optB88-vdW//rev-vdW-DF2 predicts that the reaction Rh(acac)(cod)* → Rh(cyclo[CH2CH2CHCHCH2CHCHCH])(acac)* + H* on Rh(111) precovered with 15.9 Zn per nm² (1.57 nm² cell, acac: acetylacetonate, cod: 1,5-cyclooctadiene) (remark: the same calculation in rev-vdW-DF2 missed its lab check on clean surfaces' barriers; it binds differently on the clean surface) has a transition-state destabilization relative to the clean surface, both energies referenced to the gas (positive = less stable) of 2.37 eV.